{"compound": "ordered Zn0.5Cd0.5S2", "space_group": "P21/c, no. 14", "method": "SevenNet-l3i5 (machine-learned potential)", "formation energy [eV/atom]": -0.33}
{"compound": "GeS", "space_group": "Imm2, no. 44", "method": "PET-MAD-S 1.6 (machine-learned potential)", "remark": "doubtful: it includes the strain energy of another functional's geometry", "formation energy [eV/atom]": -0.24, "observed": "GeS (orthorhombic, Pnma): formation enthalpy -69 kJ/mol"}
{"compound": "Sn3TiS4Te4", "space_group": "C2, no. 5", "method": "PET-MAD-S 1.6 (machine-learned potential)", "formation energy [eV/atom]": -0.53}
{"compound": "LaAl5Sr4", "space_group": "P4/mmm, no. 123", "method": "DFT-PBEsol", "formation energy [eV/atom]": -0.14}